Q: What does r2SCAN give for an O atom (bonded to 2 In and 2 Zn; 2.68 Å from the defect) at an O vacancy (charge 0; the missing O was bonded to 3 In and 1 Ga; nearest metals In at 2.0 Å, Ga at 2.0 Å, In at 2.2 Å, In at 2.5 Å and Zn at 3.5 Å) in low-density a-InGaZnO4 (ρ = 4.75 g/cm³) (remark: such values missed their lab check; a learned potential made the glass)?
A: The ¹⁷O NMR quadrupolar coupling parameter C_Q is -3.05 MHz and the η (EFG) is 0.86.

Q: What does HSE06 on r2SCAN geometries give for an O atom (bonded to 2 Ga and 1 Zn; 2.90 Å from the defect) at interstitial H (charge -1; as H on metal; nearest metals Ga at 1.6 Å, Zn at 2.1 Å, Zn at 3.0 Å, In at 3.2 Å and Zn at 3.3 Å) in In-Ga-Zn oxide (amorphous, 1:1:2 metal atomic ratio) (remark: such values missed their lab check; a learned potential made the glass; usually not the lowest form at this charge; includes a lasting rearrangement of the glass)?
A: The ¹⁷O NMR quadrupolar coupling parameter C_Q is 4.59 MHz.

Task: estimate the HSE06 on r2SCAN geometries result for an O atom (bonded to 2 Ga and 1 Zn; 3.00 Å from the defect) at an O vacancy (charge 0; the missing O was bonded to 2 In and 1 Ga; nearest metals Ga at 1.6 Å, In at 1.7 Å, In at 2.2 Å, Zn at 3.8 Å and In at 3.9 Å) in In-Ga-Zn oxide (amorphous, 2:1:1 metal atomic ratio) (remark: such values missed their lab check; a learned potential made the glass; the sign means little, as η is near 1).
Answer: ¹⁷O NMR quadrupolar coupling parameter C_Q 4.91 MHz

Task: estimate the HSE06 on r2SCAN geometries result for an O atom (bonded to 3 In and 1 Zn; 3.03 Å from the defect) (the lower in coupling of 2 such) at interstitial H (charge -1; as H on metal; nearest metals Zn at 1.7 Å, In at 1.8 Å, Zn at 3.0 Å, In at 3.2 Å and In at 3.3 Å) in amorphous In-Zn-O with In:Zn = 2:1 (remark: such values missed their lab check; a learned potential made the glass; usually not the lowest form at this charge).
Answer: ¹⁷O NMR quadrupolar coupling parameter C_Q 2.92 MHz

Task: estimate the r2SCAN result for an O atom (bonded to 2 Ga and 1 Zn at 1.82 to 1.96 Å) in amorphous Ga-Zn-O with Ga:Zn = 1:1 (non-defective cell, melt-quench realization 1) (remark: such values missed their lab check; a learned potential made the glass).
Answer: ¹⁷O NMR quadrupolar coupling parameter C_Q 5.59 MHz and η (EFG) 0.42

Q: What does HSE06 on r2SCAN geometries give for an O atom (bonded to 3 Ga at 1.85 to 1.96 Å) (the higher in coupling of 2 such) in amorphous-phase Ga2O3 (non-defective cell, melt-quench realization 2) (remark: such values missed their lab check; a learned potential made the glass)?
A: The ¹⁷O NMR quadrupolar coupling parameter C_Q is 5.39 MHz.

Task: estimate the HSE06 on r2SCAN geometries result for an O atom (neighbours In at 2.11 Å (which has 6 O), In at 2.16 Å (6 O), In at 2.30 Å (5 O), In at 2.64 Å (6 O); 2.58 Å from the defect) at interstitial H (charge -1; as H on metal; nearest metals In at 1.8 Å, In at 2.2 Å, In at 2.5 Å, In at 3.0 Å and In at 3.1 Å) in amorphous In-Ga-O with In:Ga = 3:1 (remark: such values missed their lab check; a learned potential made the glass; usually not the lowest form at this charge).
Answer: ¹⁷O NMR quadrupolar coupling parameter C_Q -2.58 MHz and η (EFG) 0.58

Task: estimate the LAK on r2SCAN geometries result for an O atom (bonded to 2 In and 2 Zn; 3.13 Å from the defect) at interstitial H (charge -1; as a hydroxyl; nearest metals Zn at 2.5 Å, Zn at 2.5 Å, Zn at 2.6 Å, In at 2.6 Å and In at 2.6 Å) in amorphous In-Zn-O with In:Zn = 1:1 (remark: such values missed their lab check; a learned potential made the glass; metals trap two of the electrons, and in HSE06 such forms are almost never as stable as charge +1).
Answer: ¹⁷O NMR quadrupolar coupling parameter C_Q -2.57 MHz

Q: What does HSE06 on r2SCAN geometries give for an O atom (bonded to 4 Zn; 3.73 Å from the defect) at interstitial H (charge +1; as a hydroxyl; nearest metals Ga at 2.4 Å, Zn at 2.5 Å, Zn at 2.5 Å, Zn at 2.6 Å and Zn at 2.8 Å) in amorphous Ga-Zn oxide (Ga:Zn = 1:2) (remark: such values missed their lab check; a learned potential made the glass; includes a lasting rearrangement of the glass; the sign means little, as η is near 1)?
A: The ¹⁷O NMR quadrupolar coupling parameter C_Q is -2.90 MHz.

Q: What does LAK on r2SCAN geometries give for an O atom (bonded to 2 In and 2 Ga; 3.37 Å from the defect) at an O vacancy holding one H (charge -1; as H on metal; the missing O was bonded to 2 In and 1 Zn; nearest metals In at 2.0 Å, Zn at 2.3 Å, In at 2.5 Å, Ga at 2.8 Å and Ga at 3.4 Å) in In-Ga-Zn oxide (amorphous, 3:2:1 metal atomic ratio) (remark: such values missed their lab check; a learned potential made the glass; it may ionize in a larger cell; metals trap two of the electrons, and in HSE06 such forms are almost never as stable as charge +1)?
A: The ¹⁷O NMR quadrupolar coupling parameter C_Q is -2.84 MHz.

Task: estimate the LAK on r2SCAN geometries result for an O atom (bonded to 1 Ga and 2 Zn; to 1 Ga and 3 Zn without the defect; 2.60 Å from the defect) at interstitial H (charge +1; as a hydroxyl; nearest metals Zn at 2.4 Å, Zn at 2.5 Å, Zn at 2.6 Å, Zn at 2.8 Å and Zn at 2.9 Å) in amorphous In-Ga-Zn oxide (In:Ga:Zn = 1:3:6) (remark: such values missed their lab check; a learned potential made the glass; includes a lasting rearrangement of the glass).
Answer: ¹⁷O NMR quadrupolar coupling parameter C_Q 4.93 MHz

Task: estimate the r2SCAN with semicore states result for an O atom (bonded to 2 In, 1 Ga and 1 Zn at 1.86 to 2.26 Å) in In-Ga-Zn oxide (amorphous, 2:2:1 metal atomic ratio) (non-defective cell, melt-quench realization 5) (remark: such values missed their lab check; a learned potential made the glass).
Answer: ¹⁷O NMR quadrupolar coupling parameter C_Q -4.65 MHz

Task: estimate the r2SCAN result for an O atom (bonded to 2 In and 1 Zn; 3.93 Å from the defect) at an O vacancy (charge 0; the missing O was bonded to 1 In and 3 Zn; nearest metals Zn at 1.6 Å, Zn at 1.8 Å, In at 1.9 Å, Zn at 3.1 Å and Zn at 3.2 Å) in amorphous In-Zn oxide (In:Zn = 1:3) (remark: such values missed their lab check; a learned potential made the glass; it may ionize in a larger cell).
Answer: ¹⁷O NMR quadrupolar coupling parameter C_Q 4.05 MHz and η (EFG) 0.84

Task: estimate the LAK on r2SCAN geometries result for an O atom (bonded to 1 In and 2 Zn at 1.92 to 2.05 Å) in In-Ga-Zn oxide (amorphous, 1:3:2 metal atomic ratio) (non-defective cell, melt-quench realization 7) (remark: such values missed their lab check; a learned potential made the glass).
Answer: ¹⁷O NMR quadrupolar coupling parameter C_Q -3.23 MHz

Q: What does r2SCAN give for an O atom (bonded to 2 In and 2 Ga at 1.97 to 2.28 Å) in amorphous In-Ga-O with In:Ga = 1:2 (non-defective cell, melt-quench realization 1) (remark: such values missed their lab check; a learned potential made the glass)?
A: The ¹⁷O NMR quadrupolar coupling parameter C_Q is 1.50 MHz and the η (EFG) is 0.14.

Task: estimate the r2SCAN result for an O atom (bonded to 1 In, 1 Ga and 2 Zn at 1.94 to 2.35 Å) in amorphous In-Ga-Zn oxide (In:Ga:Zn = 1:2:1) (defect-free, quenched sample 1) (remark: such values missed their lab check; a learned potential made the glass).
Answer: ¹⁷O NMR quadrupolar coupling parameter C_Q -2.48 MHz and η (EFG) 0.81